r2SCAN ΔSCF gives a Ga atom (with a share of the trapped electrons; neighbours O at 1.86, 1.93 and 1.98 Å; nearest metal Ga at 2.44 Å; 1.39 Å from the defect) at an O vacancy with one H 3.0 Å away (charge -1; as H on metal; the missing O was bonded to 3 Ga; the metals nearest to the vacant site are Ga at 1.4 Å, Ga at 1.7 Å, Ga at 2.2 Å, Ga at 3.5 Å and Ga at 3.5 Å) in amorphous In-Ga-O with In:Ga = 1:5 (remark: not checked against measurements; a learned potential made the glass; metals trap two of the electrons, and in HSE06 such forms are almost never as stable as charge +1; includes a lasting rearrangement of the glass; without the cell's charged background, about 0.2 eV higher per unit of positive charge) a core-level Ga 2p binding-energy shift (relative to its element's mean in the defect-free film) of -0.38 eV.